{"compound": "aqueous half-reaction [MoO(OH)(H2O)4]²⁺ + H⁺ + e⁻ ⇌ [MoO(H2O)5]²⁺", "method": "ωB97M-V/SMD//B3LYP-D4 with no outer waters", "remark": "this method missed its lab check; the method's mean absolute error on like measurements is 0.49 V", "standard redox potential (vs. SHE) [V]": 0.45}
{"compound": "monolayer GaSe-type AlS on a polar monolayer of α-In2Se3", "system": "2×2 on √3×√3 cells, rotated by 30°, the polar layer strained to fit, the polar layer's dipole towards GaSe-type AlS, which lies on its fourfold side", "method": "rev-vdW-DF2", "remark": "not checked against measurements", "layer-layer binding energy [meV/Å²]": 12.81, "interlayer distance between facing atomic planes [Å]": 3.400, "out-of-plane electrostatic potential difference Δφ, vacuum above minus below [V]": 1.193}
{"compound": "β-phase Si3N4(0001) covered by 6.0 OH and 6.0 NH per nm²", "system": "inhibitor layer of (dimethylamino)trimethylsilane (bound by SiMe3(NMe2) + H* → SiC3H9* + C2H7N), cell footprint 1.50 nm²", "method": "ωB97M-V//r2SCAN+rVV10", "remark": "r2SCAN+rVV10 missed its lab check on layers' densities and losses; the slab has a lower form", "saturation uptake per unit area, until sites run out or further molecules gain over 0.5 eV less than the first [molecules per nm²]": 2.0}
{"compound": "perovskite phase of BaTiO3", "system": "(111) film at +2% biaxial strain, space group Cm, pseudocubic axes a ≤ b ≤ c", "method": "DFT-LDA", "remark": "not checked against measurements", "average Ti polar off-centering along a [Å]": 0.114, "polar displacement parallel to b averaged over titanium sites [Å]": 0.109, "mean polar displacement Δ_Ti along c [Å]": 0.109}
{"compound": "clean TiN (100) facet", "system": "reaction HfCl4 → HfCl3* + Cl* at a full inhibitor layer of ethanol (bound by EtOH → C2H5O* + ½ H2; 6.7 per nm²), cell footprint 1.78 nm²", "method": "rev-vdW-DF2//r2SCAN+rVV10", "remark": "not checked against measurements", "E(adsorbed products) − E(separated reactants) [eV]": -0.40}
{"compound": "HfO2 (Pca2₁) doped with Ti at 6.25% of the cation sublattice", "system": "(001) film, +1% biaxial strain, Hf30Ti2O64 SQS cell, single domain, axis 1 = long axis, axis 3 ∥ P (fluorite reference)", "method": "r²SCAN", "remark": "not checked against measurements", "e33 piezoelectric coefficient [C m⁻²]": -1.93, "e31 piezoelectric coefficient [C m⁻²]": -3.50, "e32 piezoelectric coefficient [C m⁻²]": -2.08, "e15 piezoelectric coefficient [C m⁻²]": -0.66, "e24 piezoelectric coefficient [C m⁻²]": 0.48}
{"compound": "rhodium (Rh)", "space_group": "Fm-3m", "system": "freestanding 0.98-nm-diameter nanowire oriented along the [100] direction, 21 atoms per unit cell", "method": "RPBE on rescaled r2SCAN geometries", "remark": "functionals differ widely on its moments", "largest local magnetic moment on any atom [Bohr magnetons]": 0.00}
{"compound": "gaseous MoCpH(CO)", "system": "name: carbonyl(cyclopentadienyl)hydridomolybdenum", "method": "ωB97M-V//ωB97X-D3(BJ)", "proportion of Mo 4d character in the vertically ionised molecular orbital [%]": 75, "proportion of C 2p character in the vertically ionised molecular orbital [%]": 12, "proportion of O 2p character in the vertically ionised molecular orbital [%]": 10, "root-mean-square (RMS) radius of the orbital from which the electron is removed in vertical ionization [Å]": 1.6}
{"compound": "amorphous In-Zn mixed oxide with a molar In-to-Zn ratio of 1:1", "system": "In atom (bonded to 6 O; 2.81 Å from the defect) at interstitial H (charge +1; as a hydroxyl; nearest metals Zn at 2.4 Å, Zn at 2.6 Å, In at 2.6 Å, In at 2.8 Å and In at 3.0 Å)", "method": "r²SCAN", "remark": "such values missed their lab check, which had only other elements; a learned potential made the glass", "indium-115 quadrupolar coupling C_Q [MHz]": -150, "EFG asymmetry parameter η": 0.49}
{"compound": "vanadium disilicide (VSi2)", "space_group": "P6_222", "system": "F_{Si}", "method": "GGA-PBEsol", "remark": "not checked against measurements", "formation energy above that of the most favorable F site, at the V-rich extreme where the formation energy of a native defect falls to zero [eV]": 0.00, "formation energy above that of the most favorable F site, at the Si-rich extreme where the formation energy of a native defect falls to zero [eV]": 2.97, "E_f − E_f,min for F sites at mid-range chemical potentials [eV]": 0.32}
{"compound": "underdense amorphous InGaZnO4 of density 4.75 g/cm³", "system": "Ga atom (bonded to 4 O; 3.15 Å from the defect) at an O vacancy holding two H (charge +2; as one H on metal and a hydroxyl; the missing O was bonded to 2 In and 1 Zn; nearest metals In at 2.0 Å, Zn at 2.5 Å, Zn at 2.8 Å, Zn at 3.7 Å and Ga at 4.0 Å)", "method": "r²SCAN", "remark": "not checked against measurements; a learned potential made the glass; includes a lasting rearrangement of the glass; without the cell's charged background, about 0.2 eV higher per unit of positive charge; with the core hole its sign may differ", "ΔEB(Ga 1s, initial state) with respect to the pristine-film Ga average [eV]": -0.07, "initial-state ΔBE(Ga 1s) vs. the same atom without the defect [eV]": 0.04}
{"compound": "added Al atom in a-Y2O3", "system": "charge q = +3, average of all cells", "method": "r²SCAN", "remark": "a learned potential made the glass", "q_Bader(Al) at the starting point of migration [e]": 2.56, "N↑ − N↓ in the initial state of migration [Bohr magnetons]": 0, "shortest interatomic distance to Al in the initial state of migration [Å]": 1.79, "glass strain energy at the initial minimum of the migration path [eV]": 5.73}
{"compound": "polar o-phase (Pca21) HfO2 (001) film with 7 layers of metal ions and vacuum on both sides", "system": "polar c axis, bare surfaces, positive and negative faces defined by the polarization before relaxation", "method": "PBEsol on r2SCAN+rVV10 geometries", "remark": "not checked against measurements; the film left that phase as it relaxed, and what it became depends on the search", "surface excess energy per unit area relative to the parent crystal, averaged over both sides [J/m2]": 1.593, "total energy relative to the bulk m-phase (P21/c) [meV per cation]": 432.1, "vacuum level difference between the polar faces (positive minus negative) [eV]": -0.05}
{"compound": "gaseous MoO2H", "system": "name: hydridodioxomolybdenum", "method": "r2SCAN-D4//ωB97X-D3(BJ)", "remark": "not checked against measurements", "vertical ionization potential [eV]": 9.22, "adiabatic ionisation potential (AIP) for forming the rearranged cation [eV]": 8.32, "electron affinity at the fixed neutral geometry [eV]": 1.63, "adiabatic electron affinity [eV]": 2.13, "E(neutral) − E(anion) at the anion's equilibrium geometry [eV]": 2.76}
{"compound": "gas-phase dissociation Ta(NtBu)(NEtMe)2 → Ta(NtBu)(NEtMe) + NEtMe", "method": "ωB97M-V//ωB97X-D3(BJ)", "remark": "not checked against measurements", "dissociation energy at 0 K [eV]": 3.93}
{"compound": "silicon carbide (SiC)", "space_group": "F-43m", "system": "Ge_C at the (110) APB, laterally displaced from the ideal structure, net charge 0 e (e > 0)", "method": "HSE06 on r2SCAN geometries", "remark": "not checked against measurements; the reference site may not be converged", "ΔE_seg (site adjacent to the fault plane, nearest position, negative = segregation favored) [eV]": -2.266}
{"compound": "gas-phase reaction TeCl(NH2) → TeCl + NH2", "method": "a collision-limit estimate on CCSD(T)//PBE0-D3(BJ)", "remark": "not checked against measurements; spin-orbit coupling is treated only roughly", "log10 of an upper bound on the high-pressure rate constant in s⁻¹ at 200 °C": -8.1, "log10 of an upper bound on the high-pressure rate constant in s⁻¹ at 300 °C": -3.7, "log10 of an upper bound on the high-pressure rate constant in s⁻¹ at 400 °C": -0.6}
{"compound": "zincblende Ge0.5Si0.5", "space_group": "F-43m", "system": "I_{Ge}", "method": "r2SCAN with HSE06 band edges", "zero-phonon line for electron capture in charge state +2 [eV]": 0.76, "lattice relaxation energy for electron capture by the +2 charge state [eV]": 0.06, "emission FWHM at room temperature for electron capture in charge state +2 [eV]": 0.13}
{"compound": "Zr(NMe2)4 adsorbed on fluorinated β-Ga2O3(010), with 2.9 terminal F and 8.7 bridging F per nm²", "system": "adsorbed without dissociation, 0.73/nm²", "method": "RPBE-D3//r2SCAN+rVV10", "remark": "not checked against measurements; the surface is metastable, as it has a lower form; a bond of the surface opens", "binding energy to the surface (negative if bound) [eV]": -3.19}
{"compound": "protolytic ligand substitution of TaF5(g) with (CH3)2NNH2(g) that produces Ta(CH3N(CH3)NH)F4(g) and releases HF(g)", "method": "transition-state theory with Eckart tunneling on r2SCAN-D4//ωB97X-D3(BJ)", "remark": "the same calculation in ωB97M-V missed its lab check on rates; the pair may be trapped as a complex", "log₁₀ of the second-order rate constant (cm³ molecule⁻¹ s⁻¹) in the infinite-pressure limit at 100 °C": -14.7, "log₁₀ of the second-order rate constant (cm³ molecule⁻¹ s⁻¹) in the infinite-pressure limit at 200 °C": -14.8, "log₁₀ of the second-order rate constant (cm³ molecule⁻¹ s⁻¹) in the infinite-pressure limit at 300 °C": -14.8, "log₁₀ of the second-order rate constant (cm³ molecule⁻¹ s⁻¹) in the infinite-pressure limit at 400 °C": -14.8}
{"compound": "bare α-Fe2O3(01-12)", "system": "reaction Fe* + SiCl4(g) → [1 Si in Fe's place, with 1 Cl adsorbed]* + FeCl3(g) at a top Fe atom (originally bonded to 5 O), 1.35 nm² cell", "method": "rev-vdW-DF2//r2SCAN+rVV10", "remark": "not checked against measurements; a state may be metastable", "energy of reaction for the conversion [eV]": -0.25}
{"compound": "a (111) superlattice of perovskite SrTiO3 and CaZrO3", "system": "1 and 1 cation planes in turn, stress-free, space group Pc, pseudocubic axes a ≤ b ≤ c", "method": "r2SCAN+rVV10", "remark": "not checked against measurements; the cell is polar, so this may be a frozen ferroelectric's response; omits the quantum motion that keeps real SrTiO3 non-polar", "formal-charge ionic polarization [μC/cm2]": 2.9}
{"compound": "amorphous In-Ga mixed oxide with a molar In-to-Ga ratio of 3:1", "system": "O atom (bonded to 2 In and 1 Ga; 3.90 Å from the defect) at interstitial H (charge -1; as a hydroxyl; nearest metals In at 2.6 Å, In at 2.7 Å, In at 2.8 Å, In at 2.9 Å and In at 3.1 Å)", "method": "LAK on r2SCAN geometries", "remark": "such values missed their lab check; a learned potential made the glass; it may ionize in a larger cell; metals trap two of the electrons, and in HSE06 such forms are almost never as stable as charge +1", "electric quadrupole coupling constant C_Q of the O-17 nucleus [MHz]": 5.02}
{"compound": "polar o-phase (Pca21) ZrO2 (101) film with 6 layers of metal ions and vacuum on both sides", "system": "polar c axis, 37 Å² surface cell with 3 H2O adsorbed per face and 1 H⁺ moved from the P+ face to the P− face", "method": "r2SCAN+rVV10", "remark": "the same calculation in HSE06 missed its lab check; sensitive to the arrangement of H; the k-mesh can miss a band edge", "IE from the bulk valence band edge (P⁺ face) [eV]": 6.72, "ionisation energy from the bulk band edge (polarisation's negative face) [eV]": 5.47}
{"compound": "amorphous SiO2 with 4.1 OH per nm²", "system": "reaction O-H* + Ru(acac)3 → O-Ru(acac)2* + Hacac (Ru(acac)3 = tris(acetylacetonato)ruthenium) at a full inhibitor layer of (dimethylamino)trimethylsilane (bound by SiMe3(NMe2) + H* → SiC3H9* + C2H7N; 2.8 per nm²), 1.45 nm² cell, gas at 10 Pa", "method": "transition-state theory on HSE06-D3(BJ)//r2SCAN+rVV10", "remark": "not checked against measurements; from a constrained structure, not a true saddle; one patch of a glass that a learned potential made; the slab has a lower form; with estimated vibrations", "log10 of the reaction probability per surface collision at 250 °C": -39.5}
{"compound": "iridium (Ir)", "space_group": "Fm-3m", "system": "migration of the He interstitial, helium pressure of 1 bar, dilute limit assumed, ignoring compound formation", "method": "PBEsol + harmonic transition-state theory on rescaled r2SCAN geometries and vibrations", "remark": "not checked against measurements", "log10 permeability in atoms/(m·s) at 100 °C": -75.0, "log10 permeability in atoms/(m·s) at 400 °C": -34.2, "log10 permeability in atoms/(m·s) at 800 °C": -15.4}
{"compound": "surface reaction BHOC(CH3)(CHC(CH3)(O))_ads → acac_ads + BH_ads on Mo(111)", "system": "acac: acetylacetonate", "method": "harmonic transition-state theory on optB88-vdW//rev-vdW-DF2", "remark": "the same calculation in rev-vdW-DF2 missed its lab check on barriers; the barrier may be too low, as DFT didn't follow the whole path", "log10 k_fwd (s⁻¹) at 200 °C": 5.7, "log10 k_fwd (s⁻¹) at 300 °C": 6.9, "log10 k_fwd (s⁻¹) at 400 °C": 7.8, "log10(k_rev/s⁻¹) at 300 °C, per site at unit coverages": 3.5}
{"compound": "transition state of the gas-phase reaction Hf(CH3O)3Cp + SiF(OH)(OSiH3)2 → Hf(OSiF(OSiH3)2)(CH3O)3 + CpH", "system": "singlet path; second reactant: a molecular model of a silanol beside a fluoride; surface modeled: silica", "method": "ωB97X-D3(BJ)", "interatomic distance R(Hf-C) of the cleaving bond [Å]": 2.58, "Hf-C Mayer bond order (breaking bond)": 0.66, "interatomic distance R(H-O) of the cleaving bond [Å]": 1.24, "H-O Mayer bond order (breaking bond)": 0.37, "Hf-O distance (forming bond) [Å]": 2.13, "Mayer bond order between the bond-forming Hf and O atoms": 0.56}
{"compound": "dissociation of SiH2Cl2* into SiH2Cl* and Cl* on the Si-terminated TiSi(210) surface (lattice parameters b < c < a)", "method": "RPBE//rev-vdW-DF2", "remark": "not checked against measurements", "ΔE_rxn (species adsorbed separately) [eV]": -0.41}
{"compound": "Si(111) whose top-layer Si atoms each carry one H", "system": "etch step (*Si)SiHCl2 + H(g) → *Si• + SiH2Cl2(g) (H• breaking the last Si-Si back bond), simulation cell with a 1.15 nm² cross-section parallel to the surface", "method": "RPBE//r2SCAN+rVV10", "remark": "not checked against measurements", "ΔE (separated reactants → separated products) [eV]": -1.47, "ΔE from separated reactants to adsorbed products, prior to desorption [eV]": -1.32, "desorption energy of the product molecule [eV]": -0.15}
{"compound": "wurtzite Al0.67Sc0.33N with Zn on 12.5% of the cation sites and compensating vacancies on 4.17% of the N sites", "system": "stress-free, one quasi-random Al26Sc16Zn6N46 cell, uniform polarization reversal through the layered hexagonal structure", "method": "DFT-LDA", "remark": "not checked against measurements", "barrier height for polarization switching [meV per formula unit]": 26.4, "end-point energy difference of the switching path (final minus initial) at fixed dopant arrangement [meV per formula unit]": 21.5}
{"compound": "amorphous InGaZnO_x (In/Ga/Zn molar ratio 1/4/1)", "system": "Ga atom (neighbours O at 1.81, 1.88, 1.93 and 1.95 Å; H at 2.13 Å; nearest metal Ga at 2.86 Å; 2.13 Å from the defect) at interstitial H (charge 0; as H on metal; nearest metals Zn at 1.7 Å, Ga at 2.1 Å, Ga at 2.6 Å, Ga at 2.7 Å and Ga at 3.1 Å)", "method": "r²SCAN", "remark": "a learned potential made the glass; this form is never the stable one in HSE06", "s-projected atomic spin population (PAW sphere) [electrons]": -0.005, "p-electron spin moment of the atom within its PAW sphere [electrons]": -0.004, "d contribution to the atomic spin moment inside the PAW sphere [electrons]": 0.007}